First-principles data

Formula; Case; Method; Remark; Minimum energy thermochemically required for the reaction at 0 K [eV]
gas-phase ion-pair formation e⁻ + ScCl2(NHMe) → ScCl2⁻ + NHMe⁺ (rearranged) + e⁻; -; ωB97M-V//ωB97X-D3(BJ); not checked against measurements; 8.42
the gas-phase dissociative electron attachment e⁻ + SnHCl2 → SnCl2⁻ + H; -; B2GP-PLYP-D3(BJ)//ωB97X-D3(BJ); not checked against measurements; -0.67
the gas-phase dissociative ionization e⁻ + 4-NCC6H4NH2 → C7H4N⁺ (SMILES N#Cc1cc[c]cc1) + NH2 + 2 e⁻; parent molecule: 4-aminobenzonitrile; r2SCAN-D4//ωB97X-D3(BJ); -; 13.21
gas-phase ion-pair formation e⁻ + GeMe3 → GeMe2⁺ + CH3⁻ + e⁻; -; B2GP-PLYP-D3(BJ)//ωB97X-D3(BJ); not checked against measurements; 9.90
gas-phase dissociative electron attachment e⁻ + GaMe2(OiPr) → GaMe(OiPr)⁻ + CH3; -; B2GP-PLYP-D3(BJ)//ωB97X-D3(BJ); not checked against measurements; 1.69
gas-phase dissociative electron attachment e⁻ + HfCpBr3 → HfBr3⁻ + Cp; -; B2GP-PLYP-D3(BJ)//ωB97X-D3(BJ); not checked against measurements; 3.39
gas-phase ion-pair formation e⁻ + YMeCl2 → YCl2⁺ + CH3⁻ + e⁻; -; CCSD(T)//ωB97X-D3(BJ); not checked against measurements; 9.48
electron-impact ion-pair formation from gas-phase AlH(NH2) yielding AlH⁺ and NH2⁻; -; ωB97M-V//ωB97X-D3(BJ); not checked against measurements; 10.45
gas-phase dissociative electron attachment e⁻ + GeEt3Cl → GeEt2Cl + C2H5⁻; -; r2SCAN-D4//ωB97X-D3(BJ); not checked against measurements; 3.37
the gas-phase dissociative ionization e⁻ + MoCl3(OtBu) → MoCl3⁺ + OtBu + 2 e⁻; -; B2GP-PLYP-D3(BJ)//ωB97X-D3(BJ); not checked against measurements; 12.58
the gas-phase dissociative ionization e⁻ + RhCl2Br → RhClBr⁺ + Cl + 2 e⁻; -; B2GP-PLYP-D3(BJ)//ωB97X-D3(BJ); "not checked against measurements; a ground state's spin is unsure; spin-contaminated"; 12.13
the gas-phase dissociative ionization e⁻ + TeCl(NCO) → TeCl + NCO⁺ + 2 e⁻; -; ωB97M-V//ωB97X-D3(BJ); not checked against measurements; 14.10
gas-phase dissociative ionization e⁻ + AlMe2(OH) → AlMe(OH) + CH3⁺ + 2 e⁻; -; ωB97M-V//ωB97X-D3(BJ); not checked against measurements; 13.35
gas-phase dissociative electron attachment e⁻ + PMe2(OtBu) → PMe(OtBu)⁻ + CH3; -; r2SCAN-D4//ωB97X-D3(BJ); not checked against measurements; 2.36
dissociative (e,2e) reaction of gas-phase COCl2 leading to neutral ClCO and the Cl⁺ ion; -; B2GP-PLYP-D3(BJ)//ωB97X-D3(BJ); not checked against measurements; 16.06
dissociative (e,2e) ionization of gas-phase Ga(NH3) to Ga⁺ and neutral NH3; -; B2GP-PLYP-D3(BJ)//ωB97X-D3(BJ); not checked against measurements; 6.30
NbH3⁺ formation from gas-phase NbH4 (e⁻ + NbH4 → NbH3⁺ + H + 2e⁻); -; ωB97M-V//ωB97X-D3(BJ); not checked against measurements; 10.74
dipolar dissociation (DD) channel e⁻ + NbCl3 → Cl⁻ + [NbCl2]⁺ + e⁻ (gas phase); -; r2SCAN-D4//ωB97X-D3(BJ); not checked against measurements; 8.82
gas-phase dissociative ionization e⁻ + Et2S2 → CH3CH2SSCH2⁺ (rearranged) + CH3 + 2 e⁻; parent molecule: diethyl disulfide; r2SCAN-D4//ωB97X-D3(BJ); not checked against measurements; 10.00
dissociative electron capture by gaseous Rh(PF3)2 to form the Rh(PF3)⁻ anion and neutral PF3; -; r2SCAN-D4//ωB97X-D3(BJ); not checked against measurements; 0.33
gas-phase reaction e + ZrBr → Br⁺ + Zr + 2e; -; CCSD(T)//ωB97X-D3(BJ); "not checked against measurements; includes a large, rough spin-orbit shift; a ground state's spin is unsure; an atom's spin-orbit lowering may be too small"; 15.50
gas-phase dissociative electron attachment e⁻ + ZrMe → Zr⁻ + CH3; -; r2SCAN-D4//ωB97X-D3(BJ); "not checked against measurements; a ground state's spin is unsure; an atom's spin-orbit lowering may be too small"; 1.98
gas-phase dissociative ionization e⁻ + Sn(OMe)2 → Sn(OMe)⁺ + OCH3 + 2 e⁻; -; ωB97M-V//ωB97X-D3(BJ); not checked against measurements; 9.88
gas-phase dissociative electron attachment e⁻ + Al(OMe) → Al + OCH3⁻; -; PBE0-D3(BJ)//ωB97X-D3(BJ); not checked against measurements; 3.41